r²SCAN run on RbSrRu3RhAs4 (Pmm2) finished: net spin moment = 0.00 μB per atom